Relaxed structures from a DFT study of Ru on Si's site at the perfect 60° dislocation in Si (Fd-3m)

They can include metastable forms and reference structures, such as a clean host or a free molecule. Learned potentials proposed many of the starting structures, and made any amorphous part.

The defect in the dipole's cell (RuSi575, charge -2), relaxed in r2SCAN:
576
Lattice="18.2425 -18.9558 -1.0481 21.6862 18.9558 0.6063 0 0 15.3992" pbc="T T T"
Si 23.836 -0.384 -0.154
Si 17.629 -2.754 -0.058
Si 25.972 0.471 -0.145
Si 19.819 -16.198 0.001
Si 15.489 -15.436 0.047
Si 22.101 -15.393 0.016
Si 20.05 -6.715 0.049
Si 15.478 -3.591 0.005
Si 22.113 -3.548 -0.027
Si 24.321 -2.722 -0.001
Si 15.639 -13.083 0.12
Si 22.273 -13.026 0.065
Si 24.546 -12.262 0.108
Si 17.844 -12.248 0.078
Si 17.89 -9.888 0.098
Si 24.594 -9.867 0.108
Si 20.101 -9.078 0.077
Si 13.499 -6.828 0.137
Si 26.844 -6.64 0.127
Si 15.64 -5.945 0.081
Si 22.262 -5.914 0.051
Si 29.101 -3.299 0.15
Si 11.292 -3.171 0.138
Si 13.54 -9.147 0.162
Si 26.849 -9.067 0.169
Si 29.096 -5.753 0.191
Si 11.342 -9.878 0.326
Si 31.538 -2.633 0.346
Si 10.885 -0.923 0.326
Si 9.122 -6.134 0.471
Si 38.792 -0.427 0.509
Si 32.222 -0.325 0.451
Si 34.5 0.394 0.511
Si 6.904 -6.77 0.588
Si 9.135 -3.849 0.579
Si 4.974 -2.738 0.747
Si 34.958 2.73 0.701
Si 30.787 3.831 0.822
Si 33.027 6.771 0.855
Si 5.421 -0.403 0.961
Si 7.697 0.317 1.031
Si 1.135 0.417 0.968
Si 30.82 6.123 0.987
Si 8.392 2.625 1.128
Si 28.592 9.883 1.121
Si 29.032 1.029 1.203
Si 10.837 3.293 1.341
Si 10.84 5.747 1.296
Si 13.086 9.06 1.317
Si 26.403 9.127 1.309
Si 24.295 13.068 1.345
Si 17.682 5.914 1.437
Si 24.317 5.946 1.393
Si 13.093 6.635 1.362
Si 19.894 6.71 1.437
Si 26.468 6.81 1.366
Si 19.837 9.073 1.401
Si 15.341 9.859 1.375
Si 22.048 9.878 1.376
Si 22.088 12.237 1.391
Si 15.386 12.252 1.372
Si 17.657 13.018 1.411
Si 24.442 15.421 1.412
Si 15.629 2.73 1.501
Si 28.622 3.304 1.497
Si 17.839 3.549 1.525
Si 24.53 3.604 1.543
Si 17.823 15.385 1.459
Si 20.104 16.188 1.47
Si 22.368 2.77 1.575
Si 13.975 -0.452 1.675
Si 20.561 -0.397 1.744
Si 16.115 0.392 1.67
Si 27.216 -0.259 1.792
Si 22.741 0.427 1.767
Si 18.75 -15.395 1.939
Si 18.763 -3.558 1.883
Si 14.375 -2.802 1.924
Si 20.948 -2.746 1.877
Si 16.511 -16.238 1.962
Si 18.93 -13.036 1.994
Si 21.168 -12.229 1.991
Si 21.221 -9.861 2.002
Si 16.794 -9.093 2.029
Si 23.459 -9.068 2.022
Si 16.739 -6.739 2.007
Si 23.425 -6.686 1.988
Si 18.923 -5.919 1.966
Si 25.659 -5.865 2.028
Si 12.362 -3.898 2.041
Si 25.558 -3.475 1.953
Si 27.8 -2.582 2.009
Si 14.576 -12.261 2.053
Si 14.611 -9.924 2.084
Si 27.973 -9.918 2.112
Si 30.227 -6.619 2.14
Si 12.435 -6.179 2.113
Si 32.515 -5.882 2.244
Si 10.239 -9.147 2.286
Si 32.634 -3.497 2.279
Si 34.977 -2.762 2.343
Si 31.16 0.717 2.262
Si 10.231 -6.85 2.355
Si 35.493 -0.431 2.435
Si 5.857 -5.957 2.542
Si 8.114 -2.945 2.541
Si 37.761 0.381 2.45
Si 5.925 -3.629 2.64
Si 33.967 3.62 2.636
Si 31.775 2.935 2.676
Si 10.838 -0.893 2.772
Si 34.056 5.948 2.752
Si 2.181 -0.395 2.892
Si 4.464 0.415 2.93
Si 29.699 6.864 2.934
Si 8.558 -0.662 2.952
Si 4.949 2.75 2.988
Si 29.704 9.158 3.008
Si 7.293 3.473 3.056
Si 7.419 5.863 3.09
Si 27.616 5.863 3.187
Si 9.707 6.604 3.197
Si 11.961 9.904 3.223
Si 25.315 9.929 3.225
Si 12.148 2.627 3.322
Si 14.286 5.878 3.309
Si 16.522 6.69 3.349
Si 23.205 6.724 3.319
Si 16.48 9.069 3.311
Si 23.14 9.079 3.294
Si 18.719 9.857 3.326
Si 18.766 12.224 3.333
Si 25.339 12.258 3.256
Si 21.005 13.028 3.327
Si 25.836 2.956 3.431
Si 14.397 3.495 3.388
Si 21.018 5.919 3.367
Si 21.176 15.388 3.383
Si 23.417 16.224 3.365
Si 12.684 0.307 3.501
Si 19.008 2.753 3.471
Si 21.194 3.561 3.461
Si 17.228 -0.419 3.636
Si 19.393 0.406 3.635
Si 23.987 -0.335 3.709
Si 26.167 0.584 3.716
Ru 28.003 3.649 3.682
Si 15.486 -3.601 3.849
Si 22.129 -3.528 3.82
Si 17.634 -2.763 3.797
Si 24.348 -2.701 3.849
Si 19.819 -16.194 3.851
Si 15.445 -15.434 3.895
Si 22.099 -15.386 3.864
Si 22.273 -13.022 3.914
Si 17.838 -12.249 3.926
Si 17.889 -9.887 3.947
Si 20.102 -9.075 3.925
Si 20.056 -6.707 3.895
Si 15.634 -5.957 3.936
Si 22.27 -5.901 3.898
Si 11.213 -2.995 3.852
Si 15.626 -13.079 3.959
Si 24.544 -12.258 3.955
Si 24.593 -9.866 3.955
Si 13.529 -9.19 4.04
Si 26.848 -9.069 4.017
Si 13.505 -6.876 4.04
Si 26.84 -6.644 3.974
Si 29.088 -5.757 4.036
Si 29.081 -3.307 3.989
Si 11.32 -9.918 4.176
Si 31.501 -2.64 4.186
Si 32.044 -0.303 4.203
Si 9.129 -6.094 4.308
Si 34.389 0.412 4.322
Si 6.914 -6.757 4.434
Si 9.126 -3.795 4.405
Si 38.801 -0.434 4.359
Si 34.891 2.743 4.546
Si 30.499 3.783 4.468
Si 4.999 -2.74 4.614
Si 32.984 6.725 4.708
Si 1.122 0.424 4.809
Si 30.767 6.06 4.809
Si 5.522 -0.415 4.852
Si 7.867 0.295 4.969
Si 8.428 2.631 4.989
Si 28.599 9.889 4.961
Si 26.466 6.786 5.06
Si 26.41 9.115 5.105
Si 10.853 3.301 5.199
Si 10.846 5.751 5.15
Si 24.316 5.933 5.239
Si 13.096 6.638 5.213
Si 13.086 9.062 5.169
Si 15.341 9.859 5.227
Si 22.049 9.877 5.224
Si 22.09 12.237 5.243
Si 15.387 12.25 5.224
Si 24.3 13.064 5.204
Si 15.617 2.727 5.347
Si 24.505 3.581 5.293
Si 17.678 5.908 5.288
Si 19.892 6.705 5.286
Si 19.837 9.07 5.253
Si 17.658 13.013 5.26
Si 17.825 15.377 5.307
Si 24.458 15.42 5.275
Si 20.102 16.184 5.317
Si 22.344 2.763 5.389
Si 17.835 3.541 5.373
Si 13.842 -0.501 5.496
Si 16.011 0.378 5.502
Si 20.568 -0.404 5.568
Si 22.735 0.42 5.566
Si 28.7 2.703 5.644
Si 18.765 -3.566 5.734
Si 20.949 -2.753 5.724
Si 27.251 -0.323 5.72
Si 16.497 -16.234 5.797
Si 18.742 -15.399 5.784
Si 18.924 -13.04 5.842
Si 21.163 -12.234 5.841
Si 23.416 -6.699 5.837
Si 18.928 -5.926 5.816
Si 12.285 -3.739 5.805
Si 25.541 -3.506 5.805
Si 14.373 -2.811 5.76
Si 14.577 -12.283 5.905
Si 14.618 -9.955 5.941
Si 21.216 -9.867 5.851
Si 16.792 -9.097 5.878
Si 23.454 -9.078 5.871
Si 16.743 -6.741 5.856
Si 12.379 -6.066 5.929
Si 25.65 -5.887 5.879
Si 27.784 -2.643 5.872
Si 27.974 -9.912 5.962
Si 30.225 -6.61 5.989
Si 10.23 -9.153 6.128
Si 32.513 -5.869 6.089
Si 32.635 -3.478 6.119
Si 10.212 -6.848 6.193
Si 34.978 -2.755 6.183
Si 35.458 -0.42 6.239
Si 31.395 0.643 6.234
Si 37.743 0.383 6.277
Si 5.875 -5.954 6.396
Si 8.175 -2.945 6.414
Si 31.575 2.983 6.449
Si 5.969 -3.622 6.504
Si 33.834 3.635 6.456
Si 29.146 0.676 6.643
Si 34.049 5.949 6.602
Si 2.159 -0.391 6.72
Si 4.424 0.427 6.739
Si 4.949 2.755 6.828
Si 29.703 6.826 6.782
Si 8.76 -0.72 6.91
Si 7.294 3.488 6.896
Si 7.418 5.874 6.935
Si 29.692 9.131 6.852
Si 27.501 6.151 7.029
Si 9.707 6.611 7.046
Si 23.147 9.081 7.14
Si 11.961 9.911 7.073
Si 25.338 9.89 7.062
Si 25.36 12.234 7.1
Si 12.151 2.596 7.181
Si 14.394 3.484 7.241
Si 27.529 3.874 7.247
Si 14.283 5.87 7.161
Si 21.026 5.915 7.215
Si 16.518 6.685 7.198
Si 23.212 6.729 7.161
Si 16.478 9.065 7.16
Si 18.716 9.855 7.175
Si 18.763 12.222 7.183
Si 21 13.025 7.175
Si 21.168 15.384 7.23
Si 23.401 16.229 7.206
Si 19.012 2.752 7.317
Si 25.522 2.777 7.273
Si 21.202 3.555 7.302
Si 17.225 -0.415 7.449
Si 12.749 0.28 7.425
Si 23.826 -0.403 7.541
Si 19.404 0.403 7.462
Si 17.626 -2.759 7.639
Si 25.967 0.436 7.551
Si 19.819 -16.198 7.695
Si 15.418 -15.434 7.72
Si 22.102 -15.393 7.712
Si 20.045 -6.721 7.747
Si 22.257 -5.923 7.75
Si 15.476 -3.596 7.702
Si 22.105 -3.558 7.671
Si 24.314 -2.741 7.697
Si 15.624 -13.085 7.814
Si 22.273 -13.027 7.763
Si 17.833 -12.253 7.774
Si 24.546 -12.263 7.807
Si 17.883 -9.893 7.796
Si 24.593 -9.869 7.806
Si 20.095 -9.084 7.775
Si 13.493 -6.835 7.836
Si 26.842 -6.645 7.826
Si 15.636 -5.95 7.78
Si 11.29 -3.177 7.837
Si 13.53 -9.155 7.862
Si 26.849 -9.07 7.868
Si 29.094 -5.754 7.894
Si 29.092 -3.3 7.85
Si 11.329 -9.888 8.027
Si 31.537 -2.625 8.046
Si 10.885 -0.928 8.025
Si 9.12 -6.142 8.17
Si 38.789 -0.428 8.202
Si 32.256 -0.32 8.159
Si 34.514 0.399 8.215
Si 6.905 -6.786 8.289
Si 9.134 -3.855 8.279
Si 4.974 -2.74 8.446
Si 34.852 2.751 8.353
Si 30.756 3.824 8.544
Si 33.008 6.76 8.559
Si 5.421 -0.404 8.66
Si 7.697 0.317 8.73
Si 1.134 0.417 8.663
Si 30.792 6.113 8.679
Si 8.396 2.625 8.828
Si 28.594 9.861 8.819
Si 29.056 0.869 9.019
Si 10.84 3.293 9.041
Si 10.841 5.747 8.996
Si 26.445 6.806 9.016
Si 13.085 9.062 9.017
Si 26.395 9.127 8.995
Si 24.297 13.063 9.034
Si 28.636 3.133 9.122
Si 17.681 5.912 9.135
Si 24.298 5.934 9.093
Si 13.093 6.636 9.061
Si 19.894 6.708 9.131
Si 19.838 9.071 9.098
Si 15.341 9.861 9.074
Si 22.05 9.877 9.07
Si 22.089 12.236 9.088
Si 15.385 12.255 9.07
Si 17.657 13.019 9.109
Si 24.443 15.418 9.106
Si 15.628 2.727 9.199
Si 17.839 3.547 9.22
Si 24.452 3.58 9.198
Si 17.822 15.386 9.155
Si 20.104 16.188 9.167
Si 22.304 2.749 9.261
Si 13.975 -0.455 9.373
Si 20.541 -0.41 9.439
Si 16.115 0.389 9.366
Si 27.157 -0.308 9.526
Si 22.717 0.407 9.455
Si 16.487 -16.235 9.627
Si 18.734 -15.396 9.62
Si 18.755 -3.565 9.581
Si 14.372 -2.807 9.622
Si 20.94 -2.758 9.575
Si 18.926 -13.038 9.687
Si 21.164 -12.234 9.687
Si 21.216 -9.867 9.7
Si 16.791 -9.098 9.727
Si 23.454 -9.077 9.721
Si 16.734 -6.744 9.706
Si 23.417 -6.699 9.687
Si 18.918 -5.926 9.665
Si 25.651 -5.885 9.729
Si 12.358 -3.904 9.741
Si 25.539 -3.502 9.655
Si 27.779 -2.617 9.719
Si 14.571 -12.264 9.751
Si 14.607 -9.927 9.783
Si 27.973 -9.917 9.812
Si 30.227 -6.618 9.841
Si 12.429 -6.188 9.814
Si 32.515 -5.879 9.943
Si 10.231 -9.163 9.992
Si 32.636 -3.491 9.978
Si 34.98 -2.759 10.04
Si 31.213 0.695 10.006
Si 10.223 -6.862 10.056
Si 35.508 -0.43 10.136
Si 37.768 0.38 10.148
Si 5.857 -5.96 10.239
Si 8.114 -2.946 10.239
Si 5.925 -3.631 10.338
Si 33.948 3.613 10.347
Si 31.745 2.944 10.417
Si 10.839 -0.893 10.471
Si 34.049 5.944 10.455
Si 2.18 -0.396 10.588
Si 4.463 0.416 10.627
Si 8.559 -0.663 10.651
Si 4.949 2.751 10.684
Si 29.713 6.825 10.66
Si 29.691 9.13 10.719
Si 7.294 3.473 10.754
Si 7.419 5.863 10.789
Si 27.546 6.051 10.937
Si 9.707 6.604 10.897
Si 11.961 9.905 10.924
Si 25.308 9.935 10.916
Si 25.337 12.262 10.949
Si 12.15 2.627 11.023
Si 14.287 5.877 11.008
Si 16.523 6.69 11.047
Si 23.196 6.727 11.019
Si 16.481 9.069 11.008
Si 23.136 9.083 10.991
Si 18.72 9.857 11.024
Si 18.767 12.225 11.03
Si 21.005 13.029 11.024
Si 25.557 2.8 11.146
Si 14.401 3.495 11.089
Si 27.642 3.729 11.131
Si 21.011 5.918 11.066
Si 21.177 15.389 11.081
Si 23.418 16.222 11.061
Si 12.686 0.307 11.2
Si 18.996 2.751 11.174
Si 21.177 3.56 11.167
Si 17.224 -0.42 11.336
Si 19.387 0.404 11.335
Si 23.915 -0.386 11.413
Si 26.076 0.492 11.441
Si 19.81 -16.194 11.537
Si 15.486 -3.599 11.549
Si 22.109 -3.55 11.522
Si 17.633 -2.764 11.497
Si 15.471 -15.435 11.58
Si 22.093 -15.386 11.557
Si 22.27 -13.023 11.611
Si 17.841 -12.251 11.623
Si 17.888 -9.89 11.645
Si 20.099 -9.081 11.624
Si 20.049 -6.716 11.595
Si 15.637 -5.954 11.636
Si 22.262 -5.917 11.599
Si 11.214 -2.995 11.551
Si 24.324 -2.734 11.55
Si 15.632 -13.079 11.655
Si 24.543 -12.259 11.654
Si 24.592 -9.868 11.655
Si 13.541 -9.182 11.742
Si 26.847 -9.071 11.718
Si 13.508 -6.87 11.741
Si 26.839 -6.647 11.676
Si 29.089 -5.759 11.739
Si 29.08 -3.309 11.696
Si 11.334 -9.904 11.884
Si 31.508 -2.643 11.891
Si 32.081 -0.311 11.941
Si 9.13 -6.092 12.009
Si 34.418 0.404 12.032
Si 6.915 -6.752 12.134
Si 9.127 -3.792 12.104
Si 38.805 -0.433 12.059
Si 34.932 2.732 12.234
Si 4.998 -2.738 12.31
Si 30.799 3.787 12.433
Si 33.013 6.742 12.42
Si 5.52 -0.414 12.55
Si 1.125 0.422 12.508
Si 30.798 6.086 12.549
Si 7.866 0.296 12.668
Si 8.426 2.632 12.689
Si 28.598 9.893 12.671
Si 26.427 6.864 12.828
Si 26.391 9.173 12.822
Si 10.853 3.301 12.899
Si 10.846 5.751 12.85
Si 24.299 5.948 12.944
Si 13.097 6.637 12.913
Si 13.087 9.061 12.868
Si 15.343 9.858 12.925
Si 22.048 9.88 12.925
Si 15.388 12.25 12.922
Si 22.089 12.24 12.941
Si 24.3 13.065 12.902
Si 17.677 5.909 12.988
Si 19.891 6.706 12.989
Si 19.836 9.071 12.952
Si 17.659 13.014 12.958
Si 17.827 15.379 13.005
Si 24.457 15.421 12.973
Si 20.104 16.186 13.015
Si 15.619 2.729 13.051
Si 22.312 2.762 13.107
Si 28.724 3.019 13.081
Si 17.837 3.543 13.081
Si 24.46 3.594 13.06
Si 13.844 -0.498 13.197
Si 16.012 0.38 13.204
Si 20.552 -0.407 13.274
Si 22.714 0.418 13.28
Si 18.762 -3.566 13.436
Si 20.945 -2.754 13.426
Si 27.254 -0.296 13.429
Si 16.514 -16.236 13.493
Si 18.752 -15.399 13.48
Si 18.927 -13.039 13.541
Si 21.165 -12.233 13.54
Si 23.418 -6.696 13.539
Si 18.929 -5.924 13.516
Si 12.288 -3.733 13.505
Si 25.546 -3.495 13.508
Si 14.376 -2.807 13.461
Si 14.599 -12.275 13.607
Si 14.63 -9.948 13.643
Si 21.217 -9.865 13.552
Si 16.801 -9.093 13.578
Si 23.456 -9.076 13.572
Si 16.746 -6.738 13.557
Si 12.383 -6.059 13.63
Si 25.653 -5.88 13.581
Si 27.793 -2.621 13.576
Si 27.973 -9.913 13.663
Si 30.228 -6.614 13.69
Si 10.238 -9.14 13.832
Si 32.515 -5.875 13.789
Si 32.638 -3.487 13.822
Si 10.217 -6.837 13.895
Si 34.981 -2.76 13.884
Si 35.471 -0.425 13.95
Si 31.364 0.663 13.937
Si 37.752 0.383 13.981
Si 5.872 -5.945 14.094
Si 8.176 -2.942 14.113
Si 5.968 -3.615 14.201
Si 29.089 0.927 14.156
Si 34.016 3.623 14.205
Si 31.831 2.946 14.286
Si 34.08 5.95 14.31
Si 2.159 -0.39 14.421
Si 4.423 0.427 14.439
Si 4.941 2.756 14.525
Si 29.709 6.849 14.506
Si 8.76 -0.717 14.609
Si 7.29 3.488 14.594
Si 7.417 5.873 14.634
Si 29.7 9.15 14.562
Si 9.706 6.61 14.746
Si 27.498 6.189 14.761
Si 23.143 9.089 14.843
Si 11.961 9.908 14.773
Si 25.33 9.91 14.788
Si 25.355 12.249 14.809
Si 12.151 2.597 14.881
Si 14.394 3.485 14.943
Si 27.603 3.914 14.908
Si 14.283 5.87 14.861
Si 21.024 5.919 14.919
Si 16.518 6.686 14.899
Si 23.206 6.738 14.875
Si 16.479 9.065 14.859
Si 18.716 9.856 14.876
Si 18.763 12.223 14.883
Si 21 13.027 14.876
Si 21.168 15.386 14.931
Si 23.402 16.229 14.907
Si 19.019 2.756 15.029
Si 25.582 2.825 14.992
Si 21.209 3.561 15.031
Si 12.75 0.282 15.125
Si 17.227 -0.411 15.154
Si 19.405 0.407 15.172
